DFT results

Mg<sub>4</sub>N in Pm-3m
functional: DFT-PBE
remark: doubtful: it includes the strain energy of another functional's geometry
formation energy: -0.25 eV/atom

alpha-beryllium sulfate, P = 6 GPa
functional: mBJ
calculated direct band gap: 10.49 eV

LaOBiS<sub>2</sub>, two-dimensional (2D) nanosheet, +0.8% in-plane biaxial strain
functional: DFT-PBE
electron affinity (EA): 4.39 eV

strontium selenate in F-43m
functional: SevenNet-l3i5 (machine-learned potential)
formation energy: -1.36 eV/atom
measured: SrSeO4 (P21/c): formation enthalpy -1143 kJ/mol (298 K)